Computed values

* In2PSb, (11-20) surface slab, ~8 Å thick, indexed on the ordered crystal's axes, outermost P replaced by N: PBE work function 4.3 eV
* VSiC2 (space group P3m1, no. 156), (11-20) surface, d_slab = 4.7 Å: PBEsol work function 4.6 eV